DFT results

BaBrI [F-43m], under 8 GPa / PBEsol / lowest optical phonon at the zone centre (negative if imaginary) 123.9 cm⁻¹
Sb4S3Se3 [Pmc21], +1.2% uniaxial strain along [001] / PBE+D3(BJ) / hole mass (harmonic mean over directions) 0.578 m_e / energy relative to the unstrained cell 0.366 meV/atom / uniaxial stress, positive in tension 0.418 GPa
Si5GeSb8 [Pm] / PET-OMAD-S (machine-learned potential) / volume 31.3 Å³/atom
ZrTe2 [P-3m1], +3% biaxial strain in the (0001) plane / PW91 / density of states within about 0.2 eV of the Fermi level 0.293 states/eV per atom / mean Fermi velocity 4.432 10⁵ m/s
stishovite (SiO2) [P42/mnm], under +2.4% shear between [001] and [100] / PBE / mean distance to the nearest neighbour 1.763 Å / shortest distance from Si to its first shell of neighbours 1.763 Å / longest distance from Si to its first shell of neighbours 1.837 Å
La2O2Se [P-3m1], +1% biaxial strain parallel to (10-10), zero out-of-plane strain / HSE06@PBE / calculated smallest direct gap 3.875 eV
CdSnO2 [Pm] / PBE+D3(BJ) / density 6.337 g/cm³ / mean distance to the nearest neighbour 2.158 Å / lattice constant a 5.842 Å / β of the conventional cell 106.2 ° / mean distance from the Cd site to its 4 nearest neighbours 2.303 Å
Na2TaNbO6 [R3], biaxially strained by -1.5% in the (0001) plane / PET-OMat-S (machine-learned potential) / energy relative to the unstrained cell 5.191 meV/atom / mean in-plane stress, positive in tension -4.200 GPa
LaLuO3 [Pnma], +1% uniaxial strain along [001] / MACE-MPA-0+D3(BJ) (machine-learned potential) / volume 14.4 Å³/atom
HfO2 [P42/nmc], +1.5% biaxial strain parallel to (001), zero out-of-plane strain / GW (G₀W₀@LDA) / calculated smallest direct gap 6.376 eV; vs observed: unstrained HfO2 (phase not stated): smallest direct gap = 5.9 eV
SnPt4Se10, ultrathin sheet / PBEsol / calculated band gap 0.97 eV
GeSi4C5 [P3m1], in the SnSi4C5 lattice / PBEsol / mean electron effective mass 0.37 m_e
GaBP2 [P3m1] / PET-OMAD-S (machine-learned potential) / bulk modulus 109 GPa
HfAuGe [I4/mmm] / vdW-DF2 (remark: doubtful: it includes the strain energy of another functional's geometry) / formation energy -0.05 eV/atom
HfZrS4 [Pc] / MACE-MPA-0 (machine-learned potential) / volume 20.2 Å³/atom
body-centered tetragonal ZnO, +1% biaxial strain parallel to (001), zero out-of-plane strain / PBE (remark: doubtful) / mean electronic relative permittivity 5.306 / long-wavelength refractive index (mean over directions) 2.303; vs observed: unstrained ZnO (P63mc): electronic permittivity = 3.7; unstrained ZnO (wurtzite, P63mc): refractive index = 2.029 (300 K, one of two principal indices)
PtSSe, sheet / PBE (remark: doubtful) / ionization energy 6.31 eV
PtNi3Cu2Al4 [P3m1], biaxially strained by +1% in the (10-10) plane / SCAN / density of states within about 0.2 eV of the Fermi level 0.502 states/eV per atom
Cd7ZnS4Te4 [R3m], +1% uniaxial deformation along [0001] / Stillinger-Weber (force field) / volume 28.3 Å³/atom
SnGe3Si2N8 [Pm], biaxially strained by +2% in the (001) plane / HSE06@PBE / calculated band gap 3.42 eV
LiCuBi [F-43m] / PBEsol (remark: without LO-TO splitting) / highest zone-center phonon frequency 314 cm-1
Zr4WC5 [R-3m] / MACE-MPA-0 (machine-learned potential) / volume 12.6 Å³/atom
rock salt RbF [Fm-3m] / LDA (remark: doubtful: it includes the strain energy of another functional's geometry) / energy relative to the Pm-3m structure -55.97 meV/atom
ScCu2 [I4/mmm], under 5 GPa / LDA / density of states within about 0.2 eV of the Fermi level 0.382 states/eV per atom / mean Fermi velocity 5.043 10⁵ m/s